{"formula": "InAlPSb", "sg": "R3m", "case": "(11-20)-oriented surface, thickness t = 8.6 Å", "xc": "PBE+D3(BJ)", "CBM depth below vacuum [eV]": 3.9}
{"formula": "ScSi2NbTe8", "sg": "Cm", "case": "neutral vacant silicon site (next to 1 Sc and 3 Te), 36-atom supercell", "xc": "RPBE", "remark": "doubtful", "net spin magnetization integrated over the cell [Bohr magnetons]": 0.389, "largest local magnetic moment (spin contribution) [Bohr magnetons]": 0.110}
{"formula": "SnSiTe", "case": "germanium-for-silicon substitution in a sheet, x_Ge = 5.56%", "xc": "r²SCAN", "E_vac − EF [eV]": 4.9}
{"formula": "MnFe2Co", "sg": "Imm2", "case": "(010)-oriented surface, thickness t = 6.0 Å", "xc": "r²SCAN", "E_vac − EF [eV]": 4.8}
{"formula": "ordered RuGe0.5Si0.5", "sg": "P21", "xc": "GGA-PBEsol", "atomic volume [Å^3/atom]": 14}
{"formula": "YSc2In2N5", "sg": "Imm2", "xc": "r²SCAN+rVV10", "atomic volume [Å^3/atom]": 12}
{"formula": "Si6Ge5Sn", "sg": "P1", "xc": "LDA", "calculated largest energy gap near the Fermi level [eV]": 0.407, "calculated electronic gap between occupied and empty levels [eV]": 0.407}
{"formula": "1T-HfTe2", "sg": "P-3m1", "xc": "r²SCAN+D3(BJ)", "average DOS within approximately ±0.4 eV of the Fermi level [states/eV per atom]": 0.181}
{"formula": "ordered Sn0.375Si0.625", "sg": "P3m1", "case": "phosphorus-for-silicon substitution (site 4 of 5), 1-in-20 replacement", "xc": "PET-OMAD-S (machine-learned potential)", "substitutional energy [eV]": -0.1}
{"formula": "In5N2P3", "sg": "R3m", "case": "(11-20)-oriented surface, thickness t = 7.8 Å", "xc": "r²SCAN", "ionization energy [eV]": 5.4}
{"formula": "TaNbMo3", "sg": "R3m", "case": "(11-20)-oriented surface, thickness t = 9.1 Å", "xc": "GGA-PBE", "average nearest-neighbor distance ⟨dNN⟩ [Å]": 2.680, "slab thickness between the outermost nuclei [Å]": 6.764, "separation of the closest pair of atoms [Å]": 2.635}
{"formula": "ZnSiO3", "sg": "P-1", "xc": "GGA-PBEsol", "lattice parameter along the a axis [Å]": 2.877, "lattice parameter b [Å]": 5.426, "lattice constant c [Å]": 7.846}
{"formula": "Co4Ni3PtB4", "sg": "Amm2", "xc": "GGA-PBE", "net magnetization [μB/atom]": 0.3}
{"formula": "Al2S3", "sg": "R-3c", "case": "neutral sulfur antisite on the aluminum site, 30-atom supercell", "xc": "LDA", "net spin magnetization integrated over the cell [Bohr magnetons]": 0.937, "largest local magnetic moment (spin contribution) [Bohr magnetons]": 0.215}
{"formula": "KF", "sg": "Fm-3m", "case": "(001)-oriented surface, thickness t = 21.2 Å", "xc": "GGA-PBE", "remark": "doubtful: it includes the strain energy of another functional's geometry", "surface energy σ [J m⁻²]": 0.3}
{"formula": "Bi2SeTe2", "sg": "R3m", "case": "freestanding sheet, 2 layers thick", "xc": "PBE+D3", "remark": "doubtful", "ionization energy [eV]": 5.6}